compound & symmetry & theory & electron effective mass m* [m₀] \\
\hline
ordered Cd₀.₅Hg₀.₅SiP₂ & #82 & SOGGA11 & 0.35 \\